Calculated properties

h-BN (space group P63/mmc), O on N's site next to O on N's site, at the measured lattice, charge -1, spin 1/2, about C1 symmetry, nucleus: B with 3 N at 1.44 to 1.45 Å, 2.3 Å from the atom with the most spin; DD-PBE0 on HSE06 geometries; isotropic hyperfine parameter a for ¹¹B: 7.37 MHz; dipolar hyperfine coupling T of ¹¹B (A∥ = a_iso + 2T): 1.58 MHz; nuclear quadrupole coupling constant of ¹¹B: 3.71 MHz; net spin within the atom's Voronoi cell: 0.024 electrons